DFT results

Ga2Ni3Sc (P63/mmc) (uniaxial strain ε = -1% along [0001]) was studied in GGA-PBEsol, where its N(E) within ~0.4 eV of EF equals 0.504 states/eV per atom, its strain energy equals 0.628 meV/atom and its uniaxial normal stress (compression negative) equals -1.681 GPa.